DFT results

r2SCAN+rVV10 gives atomic N adsorbed on TiN(111), with a full layer of O in the places of the next N, and H on one O in three (coverage 1.08 per nm²) (remark: an idealized termination; a bond of the surface opens) a shortest N-Ti bond length between adsorbate and surface of 1.85 Å.